norbergite-type Fe3BO6, calculated at 300 K by r2SCAN+U → median free path (heat carriers) 43 nm, median speed (heat carriers) 4.0 km/s, median lifetime (heat carriers) 9.4 ps
CdGaSbTe (space group R3m, rhombohedral) by r2SCAN+rVV10 (remark: without LO-TO splitting) → highest zone-center phonon 211 cm-1
Ca2AuN (space group Cmcm, orthorhombic), conduction electrons by r2SCAN + spin-orbit coupling (remark: The undoped crystal's own electrons and holes change the coefficient by 10 μV/K or more up to 10²⁰ per cm³ at 300 K, up to 10²⁰ at 600 K and up to 10²⁰ at 900 K, and the second set's often at heavier doping and lower temperature too. Those values, of which some even have their sign reversed, hang on the overlap, and on giving electrons and holes the same relaxation time. r2SCAN can close a real gap. HSE06 gives these bands no gap) → highest power factor over relaxation time (300 K) 17 ×10¹⁰ W/(m K² s), highest power factor over relaxation time (600 K) 31 ×10¹⁰ W/(m K² s), highest power factor over relaxation time (900 K) 34 ×10¹⁰ W/(m K² s)
Ba3SrTa2O9 (space group P63/mmc), electrons by r2SCAN + spin-orbit coupling → Seebeck coefficient at 900 K (doping 1e+18 per cm³) -770 μV/K, Seebeck coefficient at 900 K (doping 1e+19 per cm³) -572 μV/K, Seebeck coefficient at 900 K (doping 1e+20 per cm³) -374 μV/K, Seebeck coefficient at 900 K (doping 1e+21 per cm³) -182 μV/K
ordered Sr0.5Ca0.5Al2O4 (space group Imm2, orthorhombic) by r²SCAN → mean phonon frequency (Sr) 103 cm-1, mean phonon frequency (Ca) 214 cm-1, mean phonon frequency (Al) 492 cm-1, mean phonon frequency (O) 473 cm-1
Cu2BeGeTe4 (space group I-4, tetragonal), conduction electrons by r2SCAN + spin-orbit coupling (remark: The undoped crystal's own electrons and holes change the coefficient by 10 μV/K or more up to 10¹⁹ per cm³ at 300 K, up to 10¹⁹ at 600 K and up to 10²⁰ at 900 K, and the second set's often at heavier doping and lower temperature too. Those values hang on the gap, and on giving electrons and holes the same relaxation time. r2SCAN usually makes a gap too narrow. HSE06 gives these bands a gap of 0.52 eV) → Seebeck coefficient at 300 K (doping 1e+18 per cm³) -70 μV/K, Seebeck coefficient at 300 K (doping 1e+19 per cm³) -151 μV/K, Seebeck coefficient at 300 K (doping 1e+20 per cm³) -68 μV/K, Seebeck coefficient at 300 K (doping 1e+21 per cm³) -32 μV/K
LiMo2O5(AsO4) (space group Pmmn, orthorhombic) by r²SCAN → formation energy -1.9 eV/atom
TlGaCl4 (space group Pnma, orthorhombic) by HSE → electronic permittivity 3.07, refractive index 1.75, birefringence 0.052, reflectance below the gap 0.074, electronic polarisability 16.6 Å³ per formula unit